DFT results

Zr2Fe2Zn [Immm]
functional: r2SCAN
magnetic moment: 0.00 μ_B/atom

Sc2Mg3Ru [P4/mmm]
functional: r2SCAN
ρλ figure of merit along the worst transport axis: 16.5 ×10⁻¹⁶ Ω m²